{"compound": "low-density a-InGaZnO4 model with ρ = 5.24 g·cm⁻³", "system": "In atom (bonded to 5 O and 1 H; to 6 O without the defect; 2.19 Å from the defect) at an O vacancy holding one H (charge +1; as H on metal; the missing O was bonded to 2 In and 2 Zn; nearest metals In at 2.0 Å, Zn at 2.2 Å, In at 2.2 Å, Zn at 2.3 Å and Ga at 3.4 Å)", "method": "LAK on r2SCAN geometries", "remark": "such values missed their lab check, which had only other elements; a learned potential made the glass; the sign means little, as η is near 1", "quadrupole coupling C_Q of ¹¹⁵In [MHz]": 245}